DFT results

Crystal & System & Theory & Remark & net Ni growth per cycle at 400 °C [atoms/nm²] & net Si growth per cycle at 400 °C [atoms/nm²] \\
\hline
thermal ALD of NiSi$_2$ on Si-terminated NiSi$_2$(111) using Ni(Me-amd)2 followed by Si$_2$Cl$_6$ and then H$_2$ & doses: 10 Pa for 2 s then 100 Pa for 10 s then 100 Pa for 10 s, with 5 s purges, Me-amd: N,N'-dimethylacetamidinate & a mean-field microkinetic model on optB88-vdW//rev-vdW-DF2 (worse than guessing on published processes) & this model missed its lab check; growth from the precursor alone may be false; the precursor already loosens a ligand as it lands; the model has no sink for the precursor's carbon, so any that stays limits growth; saturation is unsure, as dense layers rebuild the surface; unlimited, CVD-like growth from an endless supply of gas, off the film's composition, with solid C favoured & 3.6 & 0.63 \\